Calculated properties

Task: estimate the RPBE + transition-state theory with r²SCAN vibrations result for MoSi2 (No. 139) (Mo excess of 0.2 at.%) (remark: the same calculation in r2SCAN missed its lab check on diffusion in compounds; may not be converged with the cell's size; a lower path may exist).
Answer: activation energy for net-transport (non-tracer) diffusion of Mo in the basal plane at 300 °C 1.18 eV, log10[D_Mo (cm² s⁻¹)] for net mass transport, not tracer diffusion, at 100 °C, ⊥ c -20.8, log10[D_Mo (cm² s⁻¹)] for net mass transport, not tracer diffusion, at 300 °C, ⊥ c -15.2 and log10[D_Mo (cm² s⁻¹)] for net mass transport, not tracer diffusion, at 400 °C, ⊥ c -13.7